Computed values

When an F atom (bonded to Mo; F-Mo 1.81 Å) of intact adsorbed MoF6 on fluorinated monoclinic HfO2(-111), with 18.3 F per nm² (coverage 0.76 per nm²) is calculated with HSE06 ΔSCF on r2SCAN+rVV10 geometries (remark: its lab check passed, but had no case like this; the surface is metastable, as it has a lower form; a bond of the surface opens; less sure, as electrons probably drifted into a level that the hole pulls down), the core-level F 1s binding energy (from the vacuum level of the adsorbate-free surface, calibrated to one measured line) is 693.74 eV.